First-principles data

Calculations on an O atom (bonded to 3 In; 3.67 Å from the defect) at an O vacancy holding one H (charge -1; as H on metal; the missing O was bonded to 4 In; nearest metals In at 2.0 Å, In at 2.5 Å, In at 2.5 Å, Ga at 2.7 Å and In at 3.2 Å) in a-In–Ga–Zn–O with cation ratio In:Ga:Zn = 10:1:1 with HSE06 on r²SCAN geometries (remark: such values missed their lab check; a learned potential made the glass; it may ionize in a larger cell; metals trap two of the electrons, and in HSE06 such forms are almost never as stable as charge +1; includes a lasting rearrangement of the glass) yield a C_Q (e²qQ/h) of ¹⁷O of 4.60 MHz.
With r²SCAN with semicore states, we obtain for an O atom (bonded to 3 In at 2.08 to 2.24 Å) in non-crystalline In-Ga oxide of metal composition In:Ga = 3:1 (quenched structure 6, no defects) (remark: such values missed their lab check; a learned potential made the glass) a C_Q (e²qQ/h) of ¹⁷O of 4.97 MHz.
Calculations on an O atom (neighbours Ga at 1.83 Å (which has 4 O), Ga at 1.94 Å (5 O), Ga at 1.96 Å (4 O); 2.61 Å from the defect) at an O vacancy holding two H (charge 0; as two H on metals; the missing O was bonded to 3 Ga; nearest metals Ga at 1.8 Å, Ga at 2.1 Å, Ga at 2.2 Å, Ga at 3.1 Å and Zn at 3.4 Å) in non-crystalline Ga-Zn oxide of metal composition Ga:Zn = 5:1 with HSE06 on r²SCAN geometries (remark: such values missed their lab check; a learned potential made the glass) yield a C_Q (e²qQ/h) of ¹⁷O of 5.89 MHz and an EFG asymmetry parameter η of 0.53.
Calculations on an O atom (bonded to 1 In, 1 Ga and 1 Zn; 3.05 Å from the defect) at interstitial H (charge -1; as H on metal; nearest metals In at 1.8 Å, In at 2.1 Å, Zn at 2.2 Å, Zn at 2.4 Å and Zn at 3.2 Å) in a-In–Ga–Zn–O with cation ratio In:Ga:Zn = 1:1:4 with r²SCAN (remark: such values missed their lab check; a learned potential made the glass; usually not the lowest form at this charge) yield a C_Q (e²qQ/h) of ¹⁷O of 5.10 MHz and an EFG asymmetry parameter η of 0.47.
With HSE06 on r²SCAN geometries, we obtain for an O atom (bonded to 2 In and 1 Ga; 3.28 Å from the defect) at an O vacancy with one H 3.5 Å away (charge -1; as H on metal; the missing O was bonded to 3 In and 1 Zn; the metals nearest to the vacant site are In at 1.9 Å, In at 2.2 Å, In at 2.2 Å, In at 2.4 Å and Zn at 2.9 Å) in a-In–Ga–Zn–O with cation ratio In:Ga:Zn = 4:2:3 (remark: such values missed their lab check; a learned potential made the glass; it may ionize in a larger cell; metals trap two of the electrons, and in HSE06 such forms are almost never as stable as charge +1) a C_Q (e²qQ/h) of ¹⁷O of 5.42 MHz.
Calculations on an O atom (bonded to 4 In; 2.83 Å from the defect) at interstitial H (charge -1; as H on metal; nearest metals In at 1.9 Å, In at 2.0 Å, Zn at 2.7 Å, In at 2.9 Å and In at 3.5 Å) in non-crystalline In-Zn oxide of metal composition In:Zn = 5:1 with LAK on r²SCAN geometries (remark: such values missed their lab check; a learned potential made the glass; usually not the lowest form at this charge; includes a lasting rearrangement of the glass) yield a C_Q (e²qQ/h) of ¹⁷O of 2.99 MHz.
Calculations on an O atom (bonded to 4 In; 3.13 Å from the defect) (the lower in coupling of 2 such) at interstitial H (charge -1; as a hydroxyl; nearest metals In at 2.5 Å, In at 2.6 Å, In at 2.7 Å, In at 2.9 Å and In at 3.0 Å) in a-In₂O₃ with HSE06 on r²SCAN geometries (remark: such values missed their lab check; a learned potential made the glass; it may ionize in a larger cell; metals trap two of the electrons, and in HSE06 such forms are almost never as stable as charge +1) yield a C_Q (e²qQ/h) of ¹⁷O of -3.08 MHz.
Calculations on an O atom (bonded to 1 Ga and 2 Zn; 3.00 Å from the defect) at an O vacancy holding one H (charge +1; as H on metal; the missing O was bonded to 1 Ga and 2 Zn; nearest metals Ga at 1.7 Å, Zn at 2.0 Å, Zn at 2.1 Å, Ga at 3.0 Å and Zn at 3.4 Å) in non-crystalline Ga-Zn oxide of metal composition Ga:Zn = 1:2 with r²SCAN (remark: such values missed their lab check; a learned potential made the glass) yield a C_Q (e²qQ/h) of ¹⁷O of 3.89 MHz and an EFG asymmetry parameter η of 0.52.
Calculations on an O atom (bonded to 1 Ga and 2 Zn; 3.16 Å from the defect) at an O vacancy with one H 2.1 Å away (charge -1; as H on metal; the missing O was bonded to 1 Ga and 3 Zn; the metals nearest to the vacant site are Ga at 1.5 Å, Zn at 1.7 Å, Zn at 1.8 Å, Zn at 2.0 Å and Zn at 3.3 Å) in a-In–Ga–Zn–O with cation ratio In:Ga:Zn = 1:1:2 with HSE06 on r²SCAN geometries (remark: such values missed their lab check; a learned potential made the glass; it may ionize in a larger cell; metals trap two of the electrons, and in HSE06 such forms are almost never as stable as charge +1) yield a C_Q (e²qQ/h) of ¹⁷O of 5.77 MHz.
With LAK on r²SCAN geometries, we obtain for an O atom (bonded to 1 Ga and 2 Zn at 1.88 to 2.05 Å) in non-crystalline Ga-Zn oxide of metal composition Ga:Zn = 2:1 (quenched structure 4, no defects) (remark: such values missed their lab check; a learned potential made the glass) a C_Q (e²qQ/h) of ¹⁷O of -2.84 MHz.
Calculations on an O atom (bonded to 2 In, 1 Ga and 1 Zn; to 1 In, 1 Ga and 1 Zn without the defect; 2.83 Å from the defect) at an O vacancy holding one H (charge -1; as H on metal; the missing O was bonded to 2 In and 2 Zn; nearest metals Zn at 1.7 Å, In at 2.2 Å, Zn at 2.3 Å, In at 2.6 Å and Zn at 3.7 Å) in amorphous In-Ga-Zn oxide (In:Ga:Zn = 3:1:1) with r²SCAN (remark: such values missed their lab check; a learned potential made the glass; it may ionize in a larger cell; metals trap two of the electrons, and in HSE06 such forms are almost never as stable as charge +1) yield a C_Q (e²qQ/h) of ¹⁷O of 1.56 MHz and an EFG asymmetry parameter η of 0.61.
Calculations on an O atom (bonded to 3 Ga; 2.82 Å from the defect) at an O vacancy (charge 0; the missing O was bonded to 2 Ga and 1 Zn; nearest metals Ga at 1.5 Å, Ga at 1.6 Å, Zn at 2.7 Å, Ga at 3.0 Å and Ga at 3.5 Å) in a-In–Ga–Zn–O with cation ratio In:Ga:Zn = 1:4:1 with HSE06 on r²SCAN geometries (remark: such values missed their lab check; a learned potential made the glass) yield a C_Q (e²qQ/h) of ¹⁷O of 6.51 MHz.
With LAK on r²SCAN geometries, we obtain for an O atom (bonded to 1 In, 1 Ga and 2 Zn at 1.87 to 2.26 Å) in amorphous In-Ga-Zn oxide (In:Ga:Zn = 2:1:2) (defect-free, quenched sample 7) (remark: such values missed their lab check; a learned potential made the glass) a C_Q (e²qQ/h) of ¹⁷O of 1.63 MHz.
With LAK on r²SCAN geometries, we obtain for an O atom (bonded to 2 In and 1 Ga; 1.85 Å from the defect) at interstitial H (charge +1; as a hydroxyl; nearest metals Ga at 2.3 Å, Ga at 2.4 Å, In at 2.8 Å, Ga at 2.9 Å and In at 3.0 Å) in a-In–Ga–Zn–O with cation ratio In:Ga:Zn = 1:2:1 (remark: such values missed their lab check; a learned potential made the glass; includes a lasting rearrangement of the glass; the sign means little, as η is near 1) a C_Q (e²qQ/h) of ¹⁷O of -4.22 MHz.
Calculations on an O atom (bonded to 2 In, 1 Ga and 1 Zn; 2.98 Å from the defect) at interstitial H (charge -1; as H on metal; nearest metals Ga at 1.7 Å, In at 2.2 Å, Ga at 2.8 Å, Zn at 2.9 Å and In at 3.0 Å) in a-In–Ga–Zn–O with cation ratio In:Ga:Zn = 2:3:1 with HSE06 on r²SCAN geometries (remark: such values missed their lab check; a learned potential made the glass; usually not the lowest form at this charge; includes a lasting rearrangement of the glass) yield a C_Q (e²qQ/h) of ¹⁷O of -1.42 MHz.
Calculations on an O atom (of a hydroxyl; neighbours Ga at 1.92 Å (which has 4 O), In at 2.15 Å (4 O); H at 0.987 Å; 0.99 Å from the defect) at an O vacancy holding two H (charge +2; as one H on metal and a hydroxyl; the missing O was bonded to 3 In and 1 Ga; nearest metals In at 2.0 Å, In at 2.2 Å, Ga at 2.4 Å, In at 2.8 Å and In at 3.8 Å) in non-crystalline In-Ga oxide of metal composition In:Ga = 1:1 with HSE06 on r²SCAN geometries (remark: such values missed their lab check; a learned potential made the glass) yield a C_Q (e²qQ/h) of ¹⁷O of 7.53 MHz and an EFG asymmetry parameter η of 0.29.
Calculations on an O atom (bonded to 1 In and 2 Ga at 1.91 to 2.29 Å) in a-In–Ga–Zn–O with cation ratio In:Ga:Zn = 3:2:1 (quenched structure 4, no defects) with r²SCAN with semicore states (remark: such values missed their lab check; a learned potential made the glass; the sign means little, as η is near 1) yield a C_Q (e²qQ/h) of ¹⁷O of -4.48 MHz.
Calculations on an O atom (bonded to 3 In; to 4 In without the defect; 2.58 Å from the defect) at an O vacancy with one H 3.2 Å away (charge -1; as H on metal; the missing O was bonded to 3 In and 1 Ga; the metals nearest to the vacant site are Zn at 1.4 Å, In at 1.8 Å, In at 2.3 Å, Ga at 3.0 Å and Ga at 3.5 Å) in amorphous InGaZnO4 of low density (5.53 g/cm³) with HSE06 on r²SCAN geometries (remark: such values missed their lab check; a learned potential made the glass; metals trap two of the electrons, and in HSE06 such forms are almost never as stable as charge +1; includes a lasting rearrangement of the glass) yield a C_Q (e²qQ/h) of ¹⁷O of 5.35 MHz.
Calculations on an O atom (bonded to 3 In; 2.80 Å from the defect) at an O vacancy holding one H (charge +1; as H on metal; the missing O was bonded to 2 In and 1 Ga; nearest metals In at 1.9 Å, Ga at 2.0 Å, In at 2.5 Å, In at 3.4 Å and In at 3.4 Å) in non-crystalline In-Ga oxide of metal composition In:Ga = 2:1 with r²SCAN (remark: such values missed their lab check; a learned potential made the glass) yield a C_Q (e²qQ/h) of ¹⁷O of 5.01 MHz and an EFG asymmetry parameter η of 0.47.
Calculations on an O atom (bonded to 2 In and 1 Ga; to 2 In and 2 Ga without the defect; 3.59 Å from the defect) at interstitial H (charge +1; as a hydroxyl; nearest metals Ga at 2.4 Å, In at 2.8 Å, Ga at 2.8 Å, In at 3.0 Å and Ga at 3.1 Å) in non-crystalline In-Ga oxide of metal composition In:Ga = 1:2 with LAK on r²SCAN geometries (remark: such values missed their lab check; a learned potential made the glass) yield a C_Q (e²qQ/h) of ¹⁷O of 4.77 MHz.
With r²SCAN, we obtain for an O atom (bonded to 2 In, 1 Ga and 1 Zn; to 2 In and 1 Zn without the defect; 2.61 Å from the defect) at interstitial H (charge -1; as H on metal; nearest metals Zn at 1.7 Å, In at 1.8 Å, Ga at 2.8 Å, In at 3.3 Å and In at 3.4 Å) in a-In–Ga–Zn–O with cation ratio In:Ga:Zn = 4:1:1 (remark: such values missed their lab check; a learned potential made the glass; usually not the lowest form at this charge) a C_Q (e²qQ/h) of ¹⁷O of 1.13 MHz and an EFG asymmetry parameter η of 0.78.
Calculations on an O atom (bonded to 1 In and 3 Zn; 2.67 Å from the defect) at an O vacancy holding one H (charge -1; as H on metal; the missing O was bonded to 2 In and 2 Zn; nearest metals In at 1.9 Å, Zn at 2.1 Å, Zn at 2.1 Å, In at 2.2 Å and Zn at 3.5 Å) in non-crystalline In-Zn oxide of metal composition In:Zn = 1:2 with LAK on r²SCAN geometries (remark: such values missed their lab check; a learned potential made the glass; it may ionize in a larger cell; metals trap two of the electrons, and in HSE06 such forms are almost never as stable as charge +1) yield a C_Q (e²qQ/h) of ¹⁷O of -4.03 MHz.
With HSE06 on r²SCAN geometries, we obtain for an O atom (bonded to 3 In and 1 Ga; 2.76 Å from the defect) at an O vacancy (charge +2; the missing O was bonded to 1 In, 1 Ga and 1 Zn; nearest metals Zn at 1.8 Å, Ga at 2.0 Å, In at 2.6 Å, In at 3.3 Å and In at 3.4 Å) in a-In–Ga–Zn–O with cation ratio In:Ga:Zn = 3:1:2 (remark: such values missed their lab check; a learned potential made the glass; the structure isn't a minimum in HSE06) a C_Q (e²qQ/h) of ¹⁷O of 3.55 MHz.
With LAK on r²SCAN geometries, we obtain for an O atom (bonded to 2 In, 1 Ga and 1 Zn at 1.95 to 2.27 Å) in a-In–Ga–Zn–O with cation ratio In:Ga:Zn = 5:1:6 (quenched structure 6, no defects) (remark: such values missed their lab check; a learned potential made the glass; the sign means little, as η is near 1) a C_Q (e²qQ/h) of ¹⁷O of 2.15 MHz.
Calculations on an O atom (bonded to 4 Zn; 3.29 Å from the defect) at an O vacancy with one H 3.5 Å away (charge -1; as H on metal; the missing O was bonded to 1 In and 3 Zn; the metals nearest to the vacant site are In at 1.6 Å, Zn at 1.9 Å, Zn at 2.6 Å, Zn at 2.6 Å and Zn at 3.0 Å) in non-crystalline In-Zn oxide of metal composition In:Zn = 1:5 with LAK on r²SCAN geometries (remark: such values missed their lab check; a learned potential made the glass; metals trap two of the electrons, and in HSE06 such forms are almost never as stable as charge +1; includes a lasting rearrangement of the glass) yield a C_Q (e²qQ/h) of ¹⁷O of 1.37 MHz.
Calculations on an O atom (bonded to 1 In and 3 Zn; 3.39 Å from the defect) at an O vacancy holding one H (charge +1; as H on metal; the missing O was bonded to 1 Ga and 3 Zn; nearest metals Ga at 1.7 Å, Zn at 2.0 Å, Zn at 2.1 Å, Zn at 2.6 Å and Zn at 3.4 Å) in a-In–Ga–Zn–O with cation ratio In:Ga:Zn = 1:3:6 with HSE06 on r²SCAN geometries (remark: such values missed their lab check; a learned potential made the glass) yield a C_Q (e²qQ/h) of ¹⁷O of 1.01 MHz.
With r²SCAN with semicore states, we obtain for an O atom (bonded to 2 Ga and 1 Zn at 1.83 to 2.02 Å) in non-crystalline Ga-Zn oxide of metal composition Ga:Zn = 1:5 (quenched structure 4, no defects) (remark: such values missed their lab check; a learned potential made the glass; the sign means little, as η is near 1) a C_Q (e²qQ/h) of ¹⁷O of -4.68 MHz.
Calculations on an O atom (bonded to 1 In and 2 Zn; 3.77 Å from the defect) at an O vacancy holding two H (charge +2; as one H on metal and a hydroxyl; the missing O was bonded to 4 In; nearest metals In at 2.2 Å, In at 2.2 Å, In at 2.5 Å, Zn at 3.0 Å and In at 3.1 Å) in a-In–Ga–Zn–O with cation ratio In:Ga:Zn = 2:1:3 with HSE06 on r²SCAN geometries (remark: such values missed their lab check; a learned potential made the glass; includes a lasting rearrangement of the glass) yield a C_Q (e²qQ/h) of ¹⁷O of 4.78 MHz.
With r²SCAN, we obtain for an O atom (bonded to 1 Ga and 3 Zn; 2.58 Å from the defect) at interstitial H (charge -1; as a hydroxyl; nearest metals Zn at 2.4 Å, Zn at 2.5 Å, Ga at 2.6 Å, Ga at 2.8 Å and Zn at 3.0 Å) in non-crystalline Ga-Zn oxide of metal composition Ga:Zn = 1:1 (remark: such values missed their lab check; a learned potential made the glass; metals trap two of the electrons; includes a lasting rearrangement of the glass; the sign means little, as η is near 1) a C_Q (e²qQ/h) of ¹⁷O of -3.56 MHz and an EFG asymmetry parameter η of 0.95.
With HSE06 on r²SCAN geometries, we obtain for an O atom (bonded to 3 Ga; 2.58 Å from the defect) at interstitial H (charge -1; as H on metal; nearest metals Ga at 1.6 Å, Ga at 1.8 Å, Ga at 2.8 Å, Ga at 2.9 Å and Ga at 3.0 Å) in amorphous Ga2O3 (remark: such values missed their lab check; a learned potential made the glass; usually not the lowest form at this charge) a C_Q (e²qQ/h) of ¹⁷O of 6.53 MHz.
Calculations on an O atom (bonded to 3 Ga; 3.04 Å from the defect) at an O vacancy holding one H (charge -1; as H on metal; the missing O was bonded to 1 In and 2 Ga; nearest metals Ga at 1.6 Å, In at 1.7 Å, Ga at 2.2 Å, Ga at 3.3 Å and In at 3.4 Å) in non-crystalline In-Ga oxide of metal composition In:Ga = 1:5 with LAK on r²SCAN geometries (remark: such values missed their lab check; a learned potential made the glass; metals trap two of the electrons, and in HSE06 such forms are almost never as stable as charge +1; includes a lasting rearrangement of the glass) yield a C_Q (e²qQ/h) of ¹⁷O of 5.07 MHz.
With HSE06 on r²SCAN geometries, we obtain for an O atom (bonded to 4 Zn; 3.74 Å from the defect) at an O vacancy with one H 2.1 Å away (charge -1; as H on metal; the missing O was bonded to 2 In and 2 Zn; the metals nearest to the vacant site are Zn at 1.7 Å, In at 2.0 Å, Zn at 2.3 Å, In at 2.6 Å and Zn at 2.6 Å) in non-crystalline In-Zn oxide of metal composition In:Zn = 1:3 (remark: such values missed their lab check; a learned potential made the glass; it may ionize in a larger cell; metals trap two of the electrons, and in HSE06 such forms are almost never as stable as charge +1) a C_Q (e²qQ/h) of ¹⁷O of 3.24 MHz.